First-principles data

1. hexagonal GePd6Si2 in P-6: MACE-MPA-0 (machine-learned potential) C44 77.09 GPa, Poisson's ratio from the Hill-averaged bulk and shear moduli 0.362, aggregate compressional wave velocity VP 4.863 km/s, S-wave velocity of the polycrystalline material 2.263 km/s, Debye temperature derived from elastic moduli 309.1 K
2. hexagonal sodium mercury phosphide (NaHgP) in P63mc: DFT (PBEsol) C44 4.03 GPa, Poisson's ratio from the Hill-averaged bulk and shear moduli 0.329
3. LiAlS2 in P3m1: MACE-MPA-0 (machine-learned potential) C44 11.99 GPa, Poisson's ratio from the Hill-averaged bulk and shear moduli 0.314, aggregate compressional wave velocity VP 5.794 km/s, S-wave velocity of the polycrystalline material 3.016 km/s, Debye temperature derived from elastic moduli 369.6 K
4. NaCl-type zirconium monophosphide: DFT (PBE) C44 50.51 GPa, Poisson's ratio from the Hill-averaged bulk and shear moduli 0.258, aggregate compressional wave velocity VP 6.715 km/s, S-wave velocity of the polycrystalline material 3.833 km/s, Debye temperature derived from elastic moduli 479.6 K